Computed values

* VNbN2 (space group P-62m, #189): r2SCAN (remark: doubtful: it includes the strain energy of another functional's geometry) energy relative to the P-6 ordering -12.13 meV per atom
* Pd6Si2Ge (space group P-62m): PW91 (remark: doubtful: it includes the strain energy of another functional's geometry) energy relative to the P-6 ordering 33.47 meV per atom
* CaMgCuS3 (space group P-62m): PBEsol (remark: doubtful: it includes the strain energy of another functional's geometry) energy relative to the P-6 ordering 6.327 meV per atom